α-cristobalite SiO2(101) at a single-silanol coverage of 4.9 groups/nm², etch step (*O)Si(OH)3 + HF(g) → *OH + SiF(OH)3(g) (HF breaking the last Si-O back bond; once the site has reacted with 2 H2O), cell area 1.63 nm²
functional: RPBE//r2SCAN+rVV10
remark: r2SCAN+rVV10 missed its lab check on barriers
barrier height ΔE‡ above the adsorbed pre-reaction complex: 1.72 eV
transition-state energy relative to the separated reactants: 1.27 eV
reverse barrier from the adsorbed products: 2.14 eV

Si(111), with one H on each top Si atom, etch step (*Si)SiCl3 + HF(g) + H2O(g) → *SiH + H2O(g) + SiCl3F(g) (HF breaking the last Si-Si back bond, with H2O as the proton's relay), 1.15 nm² cell
functional: HSE06-D3(BJ)//r2SCAN+rVV10
remark: r2SCAN+rVV10 missed its lab check on barriers; a higher saddle may lie on the way; the saddle covers only a later part of the step
barrier height measured from the adsorbed state: 2.07 eV
transition-state energy relative to the separated reactants: 1.34 eV